Computed values

We ran DFT (PBEsol) on an O_{i}^× center in Sc2TiSiO7 (space group Cm) (relative to the pure elements, supercell of 33 atoms) (remark: doubtful: it includes the strain energy of another functional's geometry) and found that its E_f is 0.71 eV.